Within PBEsol on HSE06 geometries, O-site N next to Ti-site Al (N_O–Al_Ti) in anatase titanium dioxide (charge +1, spin 1/2, about Cs symmetry, nucleus: Ti with 6 O at 1.91 to 1.97 Å, 4.3 Å from the atom with the most spin, mean of 2 alike) is found to have an isotropic ⁴⁷Ti hyperfine coupling a of -1.29 MHz, an axial ⁴⁷Ti hyperfine coupling b (A∥ = a + 2b) of -0.17 MHz, a quadrupole coupling eQVzz/h of ⁴⁷Ti of 11.1 MHz and a net spin on the atom (in its Voronoi cell) of 0.001 electrons.